Calculated properties

Formula, System, Functional, Remark, Result
amorphous InGaZnO4 (cooled at 270 K/ps), "Ga atom (with a share of the trapped electrons; neighbours O at 1.92, 1.93, 1.93 and 1.98 Å; nearest metal Ga at 2.78 Å; 1.87 Å from the defect) at an O vacancy (charge 0; the missing O was bonded to 1 In, 1 Ga and 2 Zn; nearest metals Zn at 1.8 Å, Ga at 1.9 Å, In at 2.0 Å, Zn at 2.5 Å and Zn at 3.7 Å)", r2SCAN meta-GGA, not checked against measurements; a learned potential made the glass; with the core hole its sign may differ, Ga 1s BE shift (initial state only) vs. mean Ga BE of the defect-free film 0.29 eV; initial-state Ga 1s core-level binding energy shift relative to the same atom in the defect-free structure 0.41 eV
amorphous SiO2 with 4.1×10¹⁴ OH/cm², "reaction O-H* + Hf(NO3)4 → O-Hf(NO3)3* + HNO3 at a full inhibitor layer of acetic acid (bound by AcOH + OH* → C2H3O2* + H2O; 3.4 per nm²), 1.45 nm² supercell", r2SCAN+rVV10, one patch of a glass that a learned potential made; the slab has a lower form, "shorter reacting H-O distance at the transition state 1.16 Å; longer of the two H-O distances involved in the reaction at the transition state 1.25 Å; TS Hf–O distance (reacting, shortest of 3) 2.20 Å; TS Hf–O distance (reacting, longest of 3) 3.37 Å"